First-principles data

La4AlGa3 in #8, +1% biaxial strain in the (001) plane; CHGNet 0.3.0 (machine-learned potential) (remark: doubtful: it relaxed to a cell whose proportions differ from the given one's by over 8%); strain energy 0.702 meV/atom; mean in-plane stress σ_∥ (positive = tensile) 0.352 GPa
tin dioxide (SnO2) in #12; r2SCAN meta-GGA; static dielectric constant ε_0 11.5; vs expt.: SnO2 (P42/mnm): static permittivity 9 (ceramic)
ZrNbGe2Sb2 in P4mm; r2SCAN meta-GGA; formation energy -0.51 eV per atom
Zr3N2 in #166, +1.2% uniaxial strain along [1-100]; HSEsol; V/N 14.2 Å³ per atom
Ga5P2As2Sb in #160; r2SCAN meta-GGA (remark: doubtful); κ_L,c(300 K) 14.37 W m⁻¹ K⁻¹
GaAl4AsSb4 in #160; r2SCAN meta-GGA; unit cell dimension a 4.303 Å; lattice constant c 52.64 Å; ρ 4.364 g/cm³; mean distance to the closest neighbouring atom 2.606 Å
TiNb3 in Immm; r2SCAN meta-GGA; ρ 7.630 g/cm³; mean distance to the closest neighbouring atom 2.772 Å; unit cell dimension a 3.297 Å; length of lattice vector b 4.760 Å; lattice constant c 9.058 Å; first-shell ⟨d⟩ at the Nb site 2.989 Å
CsRb2TlCl4 in #10; r2SCAN meta-GGA; V/N 37.1 Å³ per atom